Computed values

Crystal  Space group  System  Theory  Mean lateral strain ε$_{lat}$ [%]
Pb$_{3}$LaTa$_{3}$O$_{12}$  No. 160  uniaxial [0001] strain of +1%  DFT (PBEsol)  -0.253
La4AgHgCu2Sb8  I-42m  -1% uniaxial strain along [001]  DFT (PBE)  0.257
TaNbCo$_{6}$  No. 187  uniaxial [0001] strain of +2.4%  DFT (PBEsol)  -0.562
Ti2NbTa2C5  R3m  -2% uniaxial strain along [1-100]  DFT (PBEsol)  0.476
TiVCl6  P-31m  +1.6% uniaxial strain along [0001]  PBE+D3(BJ)  -0.242
Mg$_{2}$SSe  No. 123  uniaxial [110] strain of -1.5%  DFT (PBEsol)  0.331
Zn$_{5}$Ga  No. 187  uniaxial [1-100] strain of -4.5%  DFT (PBEsol)  1.996
CrFeB$_{2}$  No. 109  uniaxial [110] strain of +2%  DFT (PBE)  -0.370
WMo3S8  P-6m2  -0.75% uniaxial strain along [11-20]  PBE+D3(BJ)  0.127
MgHgSeTe  No. 160  uniaxial [1-100] strain of -1.5%  DFT (PBEsol)  0.540
w-BN  -  uniaxial [0001] strain of -1%  DFT (PBEsol)  0.060
Fe$_{2}$PCl  No. 99  uniaxial [110] strain of -1%  rev-vdW-DF2  0.197
SnSiC$_{2}$  No. 156  uniaxial [1-100] strain of -3%  DFT (PBEsol)  0.603
In$_{4}$GaPAs$_{4}$  No. 160  uniaxial [0001] strain of +1.2%  DFT (PBEsol)  -0.275
Sc$_{6}$NiTe$_{2}$  No. 189  uniaxial [11-20] strain of -2.4%  DFT (PBEsol)  0.908
Ba4BiAsSb2O12  I4/mmm  +1% uniaxial strain along [001]  DFT (PBEsol)  -0.215
SnPbSeTe  P4/mmm  -3% uniaxial strain along [001]  DFT (PBEsol)  0.141
HfMoN$_{2}$  No. 187  uniaxial [1-100] strain of -1.6%  DFT (PBEsol)  0.647
Sc$_{4}$InAl$_{2}$N$_{7}$  No. 160  uniaxial [1-100] strain of -0.75%  DFT (PBE)  0.182
Ga3NO3  R-3m  -1% uniaxial strain along [11-20]  DFT (PBE)  0.270
MgZnO$_{2}$  No. 99  uniaxial [001] strain of -1.5%  DFT (PBEsol)  0.492
MgBrI  No. 156  uniaxial [11-20] strain of -0.8%  PBE+D3(BJ)  0.189
Ti$_{2}$Si$_{3}$C$_{5}$  No. 156  uniaxial [1-100] strain of +0.8%  DFT (PBE)  -0.176
ZrWMo4N6  P3m1  -2.4% uniaxial strain along [1-100]  DFT (PBEsol)  0.596